First-principles data

V3SiN (space group Cmcm), species: N2 by DFT-r2SCAN → average N2 desorption energy for complete release 5.27 eV per molecule, maximum mass loss as N2 7.2 %
wurtzite-derived orthorhombic ZnSnN2 (space group Pna21), species: N2 by DFT-r2SCAN → average N2 desorption energy for complete release 0.36 eV per molecule, maximum mass loss as N2 13.2 %